compound & case & theory & remark & Schottky barrier height change for electrons relative to the clean interface [eV] \\
\hline
Te in place of As at the interface of Au(001) on GaAs(001) & 0.78×10¹⁴ per cm² & DFT-r2SCAN & an idealized interface; this method failed its lab check on Si and Ge & -0.14 \\
substitutional C on the Si site at the C49-TiSi2(010)/Si(001) interface & 0.84×10¹⁴ cm⁻² & DFT-r2SCAN & another sort of site lies lower; an idealized interface; this method failed its lab check & 0.02 \\
Si in place of Ge at the interface of NiGe(001) on Ge(001) & 1.03×10¹⁴ per cm² & DFT-HSE06 & the Fermi level reaches a band edge; a coarse k-mesh; an idealized interface; the same calculation in r2SCAN failed its lab check & -0.01 \\
Cl_i at the NiSi(212)/Si(001) interface & 1.69×10¹⁴ cm⁻² & DFT-HSE06 & another sort of site lies lower; an idealized interface; the same calculation in r2SCAN failed its lab check & -0.25 \\
Y_Ti substitutional defect at the Si(001)/C49-TiSi2(010) interface & 1.69×10¹⁴ cm⁻² & DFT-HSE06 & a lone dopant may differ; an idealized interface; the same calculation in r2SCAN failed its lab check & -0.04 \\
Zr in place of Co at the interface of CoSi2(111) on Si(111), type B & 1.95×10¹⁴ per cm² & DFT-HSE06 & another sort of site lies lower; a lone dopant may differ; an idealized interface; the same calculation in r2SCAN failed its lab check & 0.00 \\
Zn substituting for Ga at the As-terminated ErAs(001)/GaAs(001) interface & 1.56×10¹⁴ cm⁻² & DFT-HSE06 & the Fermi level reaches a band edge; a coarse k-mesh; an idealized interface; the same calculation in r2SCAN failed its lab check on Si and Ge & 0.01 \\
Si in place of In at the interface of Au(001) on InP(001) & 0.72×10¹⁴ per cm² & DFT-r2SCAN & a nearly equal site gives another shift; the Fermi level reaches a band edge; an idealized interface; this method failed its lab check on Si and Ge & -0.28 \\
Ga substituting for Ge at the PtGe2(100)/Ge(001) interface & 1.55×10¹⁴ cm⁻² & DFT-r2SCAN & the Fermi level reaches a band edge; an idealized interface; this method failed its lab check & 0.00 \\
P substituting for Si at the TiSi(001)/Si(111) interface & 0.49×10¹⁴ cm⁻² & DFT-r2SCAN & an idealized interface; this method failed its lab check & -0.03 \\
H in an interstitial position at the interface of a C54-phase TiSi2(010) film with Si(001) & 1.35×10¹⁴ cm⁻² & DFT-HSE06 & an idealized interface; the same calculation in r2SCAN failed its lab check & -0.04 \\
Bi_Si substitutional impurity at the CoSi2(001)∥Si(001) interface, half-monolayer Co structure & 0.84×10¹⁴ cm⁻² & DFT-r2SCAN & an idealized interface; this method failed its lab check & -0.02 \\
substitutional S on the Si site at the C49-TiSi2(021)/Si(110) interface & 1.19×10¹⁴ cm⁻² & DFT-r2SCAN & another sort of site lies lower; an idealized interface; this method failed its lab check & -0.01 \\
Al substituting for Si at the TiSi(001)/Si(111) interface & 1.95×10¹⁴ cm⁻² & DFT-HSE06 & a nearly equal site gives another shift; an idealized interface; the same calculation in r2SCAN failed its lab check & 0.47 \\
Te_Ge or Te_Si substitutional defect at the CoSi2(001)/Si0.5Ge0.5(001) interface & 0.81×10¹⁴ cm⁻² & DFT-r2SCAN & an idealized interface; this method failed its lab check & -0.03 \\
4H-SiC(0001)/TiN(111) heterointerface with As atoms occupying Si sites & 3.05×10¹⁴ cm⁻² & DFT-HSE06 & carriers limit the shift; a lone dopant may differ; an idealized interface; the same calculation in r2SCAN failed its lab check on Si and Ge & -1.40 \\